Compound	Space group	System	Method	Remark	Result
hexagonal Zr12Ir2Te3Se	P-6, no. 174	-	r²SCAN	-	density of states within about 0.4 eV of the Fermi level 0.627 states/eV per atom; energy of mixing from Zr6IrTe2 and Zr6IrSe2 in the P-62m structure 5.532 meV/atom
tetragonal Co3Ni2Si5(110) slab	P4/mmm, no. 123	7.9 Å thick	mBEEF	-	density of states within about 0.2 eV of the Fermi level 0.521 states/eV per atom
LiRaFeF6	P312	(11-20) surface, 5.3 Å film	HSE	-	surface energy 0.39 J/m²
Sr2MgZn	P4/mmm	(110) surface, 13.7 Å film	DFT-LDA	-	density of states within about 0.2 eV of the Fermi level 0.844 states/eV per atom
triclinic RbSbS2	P-1, no. 2	substitutional Te impurity at the S site (site 1 of 4), on 1 of 16 sublattice sites	HSE	-	computed widest gap near the Fermi level 2.465 eV; computed gap between filled and empty levels 2.465 eV
hexagonal TiNb2N3	P-6m2, no. 187	-	DFT-LDA	-	density of states within about 0.4 eV of the Fermi level 0.366 states/eV per atom
FeIrB	Fdd2	(100) surface, 8.4 Å film	r²SCAN	-	surface energy 2.22 J/m²
Ni3Cu4	C2/m	-	GGA-PBEsol	-	formation energy 0.01 eV per atom
monoclinic BaPdBiSb	P21/m, no. 11	neutral missing Pd atom, calculated in a cell of 32 atoms	HSE	-	density of states within about 0.4 eV of the Fermi level 0.344 states/eV per atom
CaCuBi	P63mc	-	GGA-PBEsol	-	lattice constant a 4.591 Å; lattice constant c 7.540 Å; density 7.543 g/cm³; mean distance to the nearest neighbour 2.820 Å; shortest distance between two atoms 2.739 Å
monoclinic Sc6CN2(100) slab	C2/m, no. 12	13.7 Å thick	r²SCAN	-	work function 2.67 eV
triclinic Ru10Pd2Ga11Pb	P1, no. 1	-	HSEsol	-	density of states within about 0.4 eV of the Fermi level 0.282 states/eV per atom
monoclinic LiPoO2Br(010) slab	P21/m, no. 11	8.2 Å thick	PET-MAD-S 1.6 (machine-learned potential)	-	surface energy 0.43 J/m²
hexagonal Ti4InGeN2(11-20) slab	P-6m2, no. 187	4.5 Å thick	r²SCAN	-	density of states within about 0.2 eV of the Fermi level 0.668 states/eV per atom
LiTl2TiCl6	P-3m1	(10-10) surface, 17.8 Å film	r²SCAN	-	surface energy 0.09 J/m²
orthorhombic BaAg2Te2	Pnma, no. 62	-	PET-MAD-S 1.6 (machine-learned potential)	-	formation energy -0.95 eV per atom
monoclinic CaY2Se4	P2/m, no. 10	substitutional I impurity at the Se site (5-fold site), on 1 of 16 sublattice sites	GGA-PBEsol	-	substitution energy 0.93 eV
SnNb2O6	C2/c	(001) surface, 5.6 Å film	HSE03	doubtful: the cells may differ in a second way, such as a distortion that only some of them made, so their differences needn't come from the stated change	computed smallest direct gap 4.008 eV
Heusler TiRu2Sn	Fm-3m, no. 225	-	GGA-PBEsol	-	computed band gap 0.00 eV
LaMgPd2Hg	F222	-	r²SCAN	-	density of states within about 0.4 eV of the Fermi level 0.512 states/eV per atom
Heusler MnRu2Ga	-	substitutional In impurity at the Ga site, on 1 of 8 sublattice sites	r²SCAN	not the ground state	density of states within about 0.4 eV of the Fermi level 0.524 states/eV per atom; spin polarisation near the Fermi level 59.91 %; net spin moment of the cell 17.9 μB; largest spin moment on one atom 3.181 μB
MgNiP	P63/mmc	B substituting for P, 1 in 8	GGA-PBEsol	doubtful	substitution energy 2.02 eV
HfNbNi2Si4	P4mm	-	HSE03	-	computed band gap 0.00 eV
rhombohedral CoAgCu5(11-20) slab	R3m, no. 160	6.5 Å thick	DFT-LDA	doubtful: it includes the strain energy of another functional's geometry	surface energy 2.15 J/m²